Simulation summary

crystal  space group  system  functional  remark  result
Au3In5Sn  -  thin (010)-oriented layer, approximately 14 Å thick, {110} in cubic notation, with aluminum replacing the outermost indium  PBEsol  -  ⟨d_NN⟩ 2.699 Å; thickness t measured between outermost atomic centres 11.10 Å; nearest-neighbour distance from a substitution site to the rest of the slab 2.552 Å
CaAg6Ga4  P-6m2  Zn substituting for Ga (10-fold site), 12.5% Zn  PBEsol+D3(BJ)  -  DOS near E_F (about ±0.4 eV) 0.352 states/eV per atom
rhombohedral MnB2TiO6  R-3, rhombohedral  -  r²SCAN+rVV10  doubtful: it includes the strain energy of another functional's geometry  formation energy from the elements -2.75 eV per atom
tetragonal ZrAgAl  I4mm, tetragonal  (110) surface, film 10.7 angstroms in thickness  r²SCAN+SOC  -  DOS near E_F (about ±0.2 eV) 0.601 states/eV per atom
tetragonal Co5Pt4  I4/mmm, tetragonal  -  r2SCAN  -  DOS near E_F (about ±0.2 eV) 0.800 states/eV per atom; electron spin polarization in an energy window around E_F -68.97 %; largest on-site spin moment 2.149 μB
Nb2Zn3Ga  R-3m  neutral Ga-on-Nb antisite, 24-atom cell, from the pure elements  r2SCAN  -  E_form 2.04 eV
RuCoNi  I4mm  -  PBEsol  without LO-TO splitting  top zone-centre optical mode 260 cm⁻¹
Ga2Al5P7  Imm2  neutral Al interstitial, 28-atom cell  HSE06  -  theoretical widest gap in the density of states around E_F 1.203 eV; theoretical energy gap between occupied and unoccupied states 0.000 eV
hexagonal ZnMoN2  P63mc, hexagonal  neutral Mo-site vacancy, 32-atom cell, chemical potentials of the pure elements  PBEsol  -  E_form 7.25 eV
CaZnGe  P63/mmc  (11-20) surface, 8.5 Å film  r²SCAN+SOC  -  electron affinity χ 3.31 eV
orthorhombic Ta14SiGe  Cmmm, orthorhombic  -  PET-OMat-S (machine-learned potential)  -  formation energy from the elements -0.02 eV per atom
NaSnBr3  Cmc21  -  TASK  -  theoretical minimum direct band gap 3.615 eV
tetragonal CoNi3Cu2  P4mm, tetragonal  (110) surface, film 5.2 angstroms in thickness  GAM  doubtful: it includes the strain energy of another functional's geometry  E_surf 2.01 J/m2
tetragonal MnFeSi2  P4/mmm, tetragonal  neutral antisite Mn on the Fe sublattice, 32-atom simulation cell  PBEsol+DMFT  -  largest local d moment surviving at long times in the paramagnet 1.022 μB; largest instantaneous d-electron local moment 2.039 μB
monoclinic AgGaP2S6  C2, monoclinic  atomically thin sheet, 2 layers thick  r2SCAN  -  valence band maximum below the vacuum level 6.01 eV
trigonal Mg2B  P-3m1, trigonal  Al dopant on a B site, substitution level 1/18  HSE06  -  DOS near E_F (about ±0.4 eV) 0.259 states/eV per atom
tetragonal ScHf4N4  I4/m, tetragonal  -  r2SCAN  -  DOS near E_F (about ±0.2 eV) 0.324 states/eV per atom
trigonal Y2CN2O2  P-3m1, trigonal  (11-20) surface, film 9.2 angstroms in thickness  HSE06  -  E_surf 1.03 J/m2
rhombohedral MnRuFeGa  R3m, rhombohedral  Si dopant on a Ga site, substitution level 1/8  r2SCAN  -  substitution energy -0.87 eV
VPd2Zn  P4/mmm  (110) surface, 5.8 Å film  r2SCAN  -  WF 4.55 eV
monoclinic Sc2BiSbS4  C2, monoclinic  -  r2SCAN  -  volume per atom 24.3 Å^3/atom
monoclinic SrRhO4  C2/c, monoclinic  -  r2SCAN  -  magnetic moment 0.50 μB per atom
tetragonal SrMgAg  P4/nmm, tetragonal  (100) surface, film 6.8 angstroms in thickness  r2SCAN  -  E_surf 0.66 J/m2
hexagonal Y2CuAs2  P63/mmc, hexagonal  (11-20) surface, film 4.1 angstroms in thickness  PBEsol  -  DOS near E_F (about ±0.2 eV) 0.640 states/eV per atom